Calculated properties

SrCuO2 [Cmcm, no. 63], ruthenium-for-copper substitution (Ru(Cu)), 1 out of 8 by DFT-r2SCAN (remark: doubtful) -> highest spin magnetic moment among all atomic sites 1.815 μ_B
CoPd6Zn [P4/mmm, no. 123], neutral interstitial oxygen (O(i)), 32-atom supercell by DFT-HSE06 -> highest spin magnetic moment among all atomic sites 2.585 μ_B
(101) K2MnCl4Br2 surface [I4/mmm, no. 139], film thickness 17.0 Å by vdW-DF-C09 -> highest spin magnetic moment among all atomic sites 2.947 μ_B
ilmenite zinc tin trioxide, rhenium-for-zinc substitution (Re(Zn)), 1 out of 8 by DFT (LDA) (remark: doubtful: differences from other cells or methods may come from unequal k-meshes, smearings or other settings) -> highest spin magnetic moment among all atomic sites 2.234 μ_B